{"formula": "LaRu2GeSi", "sg": "I4mm", "case": "(100) surface, 6.3 Å film", "xc": "r²SCAN", "mean nearest-neighbour (NN) spacing [Å]": 2.525, "vertical distance between the film's topmost and bottommost nuclei [Å]": 4.341, "shortest interatomic distance [Å]": 2.295}
{"formula": "Y4Au3Zn", "sg": "P4/mmm, No. 123", "case": "Mg(Zn), 1/4 substitution", "xc": "SevenNet-l3i5 (machine-learned potential)", "energy of substitution [eV]": 0.61}